Computed values

AlHF* dissociation to AlF* + H* on the (110) face of the γ phase of TiAl, Al-terminated by harmonic transition-state theory on RPBE//rev-vdW-DF2 (remark: no saddle was found on the path) -> decadic logarithm of the forward rate coefficient in s⁻¹ at 200 °C 11.7, decadic logarithm of the forward rate coefficient in s⁻¹ at 300 °C 12.1, decadic logarithm of the forward rate coefficient in s⁻¹ at 400 °C 12.4, log10 of the reverse reaction rate per site in s⁻¹ at unit coverages and 300 °C 8.5
free-standing (010) slab of polar orthorhombic (Pca21) ZrO2 with 6 cation layers, polar axis c, 1×2 cell, bare by HSE06 on r²SCAN+rVV10 geometries (remark: not checked against measurements) -> E_surf (mean of both faces) 1.69 J/m^2, ΔE vs. bulk monoclinic (P21/c) 534.1 meV per cation, bulk energy difference ΔE, parent phase minus monoclinic (P21/c) phase 62.7 meV per cation, abs. face-to-face vacuum-level offset 0.75 eV
wurtzite GaN with Zn on 16.7% of the cation sites and Sn on 16.7% of the cation sites, stress-free, one quasi-random Ga32Zn8Sn8N48 cell, single domain by r²SCAN+rVV10 (remark: this method missed its lab check) -> piezoelectric coefficient d33 3.9 pm/V, piezoelectric coefficient d31 -2.0 pm/V, piezoelectric coefficient d15 -4.2 pm/V, substrate-clamped piezoelectric response d33,f along c 2.77 pm/V
am-In2O3, O atom (bonded to 4 In at 2.09 to 2.24 Å), defect-free, quenched sample 1 by r²SCAN with semicore states (remark: such values missed their lab check; a learned potential made the glass) -> ¹⁷O NMR quadrupolar coupling parameter C_Q 2.94 MHz